When the surface reaction CH$_{4}$_ads → CH$_{3}$_ads + H_ads on single-crystal Ru(10$\bar{1}$5) is calculated with rev-vdW-DF2 (remark: this method missed its lab check), the E$_{TS}$ − E$_{IS}$, with the adsorbed reactant as initial state is 0.50 eV and the transition-state energy referenced to the vapor-phase reactant is 0.20 eV.

We ran rev-vdW-DF2 on the surface reaction MoO$_{2}$I_ads → MoO$_{2}$_ads + I_ads on single-crystal Mo(321) (remark: this method missed its lab check) and found that its E$_{TS}$ − E$_{IS}$, with the adsorbed reactant as initial state is 0.13 eV.

We ran optB88-vdW//rev-vdW-DF2 on SiF* + * → F* + Si* on Rh(111), with * a surface site (remark: the same calculation in rev-vdW-DF2 missed its lab check) and found that its E$_{TS}$ − E$_{IS}$, with the adsorbed reactant as initial state is 1.90 eV.

When the reaction IrCp(CO)* → Ir(Cp)* + CO* on Ir(111) is calculated with RPBE//rev-vdW-DF2, the E$_{TS}$ − E$_{IS}$, with the adsorbed reactant as initial state is 0.04 eV.

When the decomposition of adsorbed MoCl$_{2}$ to adsorbed MoCl and adsorbed Cl on the silicon-terminated (10$\bar{1}$1) face of hexagonal MoSi$_{2}$ is calculated with optB88-vdW//rev-vdW-DF2 (remark: the same calculation in rev-vdW-DF2 missed its lab check; a bond is so stretched that an adsorbate may be little more than its pieces; the barrier may be too low, as DFT didn't follow the whole path; the barrier may be far too high, as the path may not begin at the reactant's lowest pose; the path may not begin at the reactant's pose), the E$_{TS}$ − E$_{IS}$, with the adsorbed reactant as initial state is 0.42 eV.

We ran rev-vdW-DF2 on COOH* dissociation to CO* + OH* on β-Mo$_{2}$N(001) (Mo/N termination) (remark: this method missed its lab check) and found that its E$_{TS}$ − E$_{IS}$, with the adsorbed reactant as initial state is 0.17 eV.

We ran optB88-vdW//rev-vdW-DF2 on the surface reaction Co(cyclo[CCHCHCHCH])(ads) → Co(ads) + cyclo[CCHCHCHCH](ads) on CoAl(110) (Al/Co termination) (remark: the same calculation in rev-vdW-DF2 missed its lab check; the saddle has no imaginary mode on a rigid slab) and found that its E$_{TS}$ − E$_{IS}$, with the adsorbed reactant as initial state is 0.71 eV.

We ran r2SCAN+rVV10//rev-vdW-DF2 on surface decomposition of SiBrCl$_{2}$* to SiCl$_{2}$* + Br* on the Si termination of NbSi$_{2}$(10$\bar{1}$2) (remark: the same calculation in rev-vdW-DF2 missed its lab check) and found that its E$_{TS}$ − E$_{IS}$, with the adsorbed reactant as initial state is 0.17 eV.

When the reaction RuCl2(CO)2* → RuCl(CO)2* + Cl* on Al-terminated RuAl(100) is calculated with rev-vdW-DF2 (remark: this method missed its lab check; the barrier may be too low, as DFT didn't follow the whole path), the E$_{TS}$ − E$_{IS}$, with the adsorbed reactant as initial state is 0.32 eV.

When the reaction SiCl* → Cl* + Si* on Si-terminated HfSi(210) (axes b < c < a) is calculated with r2SCAN+rVV10//rev-vdW-DF2 (remark: the same calculation in rev-vdW-DF2 missed its lab check), the E$_{TS}$ − E$_{IS}$, with the adsorbed reactant as initial state is 0.17 eV.

When scission of surface-bound Al(CH$_{3}$)I$_{2}$ into surface-bound AlI$_{2}$ and CH$_{3}$ on the Al/Sc termination of Al$_{3}$Sc(111) is calculated with rev-vdW-DF2 (remark: this method missed its lab check), the E$_{TS}$ − E$_{IS}$, with the adsorbed reactant as initial state is 0.99 eV and the transition-state energy referenced to the vapor-phase reactant is -1.23 eV.

We ran RPBE//rev-vdW-DF2 on cleavage of PtCl₂(CO)₂* into PtCl₂(CO)* and CO* on PtSi(011) terminated by Si (axis convention b < a < c) (remark: a pose with a barely broken bond is lower; it probably has a faster way to split; only an estimate, as no saddle converged; the top lies below the separated reactants or products) and found that its E$_{TS}$ − E$_{IS}$, with the adsorbed reactant as initial state is -0.09 eV.